Simulation summary

r2SCAN+rVV10 run on clean Si(111)-(2×2) adatom–rest-atom surface, etch step CF3I(g) → CF3 (on 1 Si) + I (on 1 Si) (CF3I breaking its C-I bond), 1.54 nm² cell finished: r(I-C) at the TS, bond broken = 2.68 Å, lower bound on the imaginary frequency of the transition state = 162 cm⁻¹